Computed values

AlTlH4 [C2/c] was studied in PBE, where its minimum distance from Tl to any other atom equals 2.377 Å.